Crystal & Space group & Case & Method & Total spin population on the Al atoms [electrons] & Total spin population on the N atoms [electrons] & Total spin population on the O atoms [electrons] & Total spin population on the Ti atoms [electrons] \\
\hline
wurtzite AlN & P6$_3$mc, No. 186 & O-Ti pair ($\mathrm{O_{N}}$–$\mathrm{Ti_{Al}}$), q = 0, S = 1, approx. Cs point group & DD-PBE0 on HSE06 geometries & 0.13 & 0.17 & 0.07 & 1.63 \\